Calculated properties

PdRhO2 delafossite, (0001) surface plane, Pd-terminated, with O beneath and, on the other side, O-terminated, with Rh beneath / r²SCAN / mean E_surf: 1.78 J/m^2 / average of the principal surface stresses (mean of both faces, tension positive): 0.9 N/m
CeAu4Si2 (space group Cmmm), (001) surface, ending in CeAu2 over Au2Si2 and, on the other side, ending in Au2Si2 over CeAu2 / r²SCAN / mean E_surf: 1.17 J/m^2 / average of the principal surface stresses (mean of both faces, tension positive): 2.2 N/m